{"compound": "amorphous InGaZnO4", "system": "O atom (of a hydroxyl; neighbours In at 2.14 Å (which has 6 O), Zn at 2.21 Å (6 O); H at 0.981 Å; 0.98 Å from the defect) at interstitial H (charge +1; as a hydroxyl; nearest metals Zn at 2.5 Å, Zn at 2.5 Å, In at 2.6 Å, In at 2.8 Å and In at 3.1 Å), 1 eV broadening, energy scale calibrated to ZnO's measured peak", "method": "r2SCAN with a full core hole", "remark": "not checked against measurements; a learned potential made the glass; includes a lasting rearrangement of the glass", "absolute height of the 1st of 3 peaks in the oxygen K-edge absorption spectrum [Mb]": 0.56, "maximum cross-section σ_max of O K-edge absorption peak 2 of 3 [Mb]": 0.90, "O K-edge absorption cross section at the 3rd of 3 peaks [Mb]": 1.31}